Simulation summary

Si substituting for Al at the coincidence interface of Al-terminated θ-CuAl2(001) with Ti(0001), one solute atom per 1.08 nm², matched at 3:15 surface cells, rotated by 15°, Ti strained by 0.1% and -3.6%
functional: r²SCAN
remark: not checked against measurements; an idealized interface, with no sites tried inside the Ti; the partner has distorted; may depend strongly on the coverage; the host has moments that may be an artifact; the interface was relaxed in a higher electronic state; the fracture surfaces are metastable; the conductor would break within itself first
free-surface segregation energy from a substitutional site in bulk CuAl2 (negative if bound) (solute on the CuAl2 fracture surface): -0.25 eV